{"formula": "the reaction Si3H8* → SiH3SiH2SiH2* + H* on Si-terminated NbSi2(10-12) precovered with 9.1 Cl per nm²", "case": "1.53 nm² cell", "xc": "optB88-vdW//rev-vdW-DF2", "remark": "the same calculation in rev-vdW-DF2 missed its lab check on clean surfaces' barriers; the layer has a lower arrangement that the search missed; the surface itself rearranges; the layer rearranges into a higher form than its reference, and a lower one may exist; the search may have missed a lower arrangement of the layer; may include a further rebuilding of the surface; the barrier may be far too high, as the top wasn't joined to the reactant; getting through the layer probably has a higher barrier; no saddle, as the path falls straight to the products; further bonds break past the saddle", "highest energy on the proposed pathway, relative to the vapour-phase reactant [eV]": 0.35}
{"formula": "reaction Ni(EtCp)2* → Ni(EtCp)* + (EtCp)* on Ni/Si-terminated NiSi(111) precovered with 1.3 (EtCp) per nm²", "case": "slab area 1.54 × 10⁻¹⁴ cm² per cell", "xc": "rev-vdW-DF2", "remark": "this method missed its lab check on clean surfaces' barriers; DFT didn't follow the whole path", "E_TS − E_IS, with the adsorbed reactant as initial state [eV]": 1.38, "activation energy of the reverse reaction from the separately adsorbed products [eV]": 3.77}
{"formula": "ferroelectric LiTaO3", "sg": "R3c", "case": "Na on Ta's site", "xc": "r2SCAN with HSE06 band edges", "remark": "the host's gap is unsure; the carriers probably lie mostly on the host's atoms", "transition level (0/4−) above E_v [eV]": 1.82, "transition level (0/4−) below E_c [eV]": 3.62}
{"formula": "a shorted capacitor of wurtzite Al0.67Sc0.33N (0001) on Ti-ended TiN(111) and under W(110)", "case": "8 cation planes thick, ordered alloy with zigzag chains of the rarer cation, rock-salt TiN and bcc W strained to fit the film, abrupt single-domain model, polarized toward the top interface", "xc": "r2SCAN+rVV10", "remark": "the same calculation in HSE06 missed its lab check; the bottom electrode is strained by up to 5.6%", "n-type Schottky barrier with polarisation pointing away from the interface [eV]": 0.69, "conduction-band offset from the electrode Fermi level (P toward the interface) [eV]": 1.51, "p-type Schottky barrier with polarisation pointing away from the interface [eV]": 2.68, "p-type SBH (polarization into the interface) [eV]": 1.86}
{"formula": "the second transition state in the aqueous cleavage of the Si-O bond of Si(CH2OH)(OH)2-OSiH3 (a cluster model of a low-k film or a silane's monolayer) by H3PO4", "case": "3 further explicit waters, etchant at 1 mol/L, associative path; at this point: H transfer", "xc": "B3LYP-D4/C-PCM", "Si–O_LG distance (LG: leaving group) [Å]": 1.830, "abs(ν_imag) [cm^-1]": 359}
{"formula": "amorphous phase of In-Ga-Zn-O with 2:1:3 cation stoichiometry", "case": "O atom (neighbours Zn at 1.91 Å (which has 4 O), Zn at 1.91 Å (4 O), Zn at 1.96 Å (4 O), Zn at 2.30 Å (5 O); 2.58 Å from the defect) at an O vacancy (charge +2; the missing O was bonded to 1 In and 2 Zn; nearest metals Zn at 2.2 Å, Zn at 2.3 Å, In at 2.4 Å, Zn at 3.1 Å and In at 3.1 Å), broadened by 1 eV, energy scale aligned to the experimental peak of ZnO", "xc": "r2SCAN with half a core hole", "remark": "such values missed their lab check; a learned potential made the glass", "oxygen K-edge photoabsorption onset (defined by σ reaching 0.25 Mb) [eV]": 530.84, "centroid energy of the O K-edge absorption spectrum between 528 and 548 eV [eV]": 538.91, "O K-edge NEXAFS peak position (1st of 3) [eV]": 534.8, "O K-edge XAS peak position (peak 2 of 3) [eV]": 537.0, "energy of the 3rd of 3 peaks in the O K-edge XAS spectrum [eV]": 542.2}
{"formula": "amorphous Si28B24N54C8H10 cell representing SiBCN with 8 at.% H", "case": "reaction B-C + HBr → B-Br + H-C of one molecule with one B-C bond, one typical scissile bond (1.57 Å), attack at B bearing 2 N and 1 C, leaving-group C attached to 2 B and 2 Si at 108°, 113° and 114° to the scissile bond", "xc": "r2SCAN+rVV10", "remark": "barely checked against measurements; the glass is a bond-switching model; other bonds change too; this glass's gap and easiest reactions may be those of defects; probably about 0.2 eV too low, to judge by coupled cluster on molecules", "barrier height ΔE‡ relative to the infinitely separated molecule and glass [eV]": 3.60, "E_act with respect to the molecule's most favorable state next to the bond [eV]": 1.41}
{"formula": "Pd_1 on Zr(0001)", "xc": "r2SCAN+rVV10", "remark": "this method missed its lab check on barriers; the slab's magnetism may be an artefact", "lowest hopping diffusion barrier [eV]": 0.267}